Simulation summary

compound; symmetry; theory; per-atom electron population of the occupied Co(3d) states; DOS-weighted average of E − EF over occupied Co 3d states [eV]; per-atom electron population of the occupied Ga(4s) states; DOS-weighted average of E − EF over occupied Ga 4s states [eV]; per-atom electron population of the occupied Ga(4p) states; DOS-weighted average of E − EF over occupied Ga 4p states [eV]
orthorhombic Co3Ga2Ge2; Immm; r2SCAN; 8.0; -1.98; 1.1; -7.57; 2.2; -4.73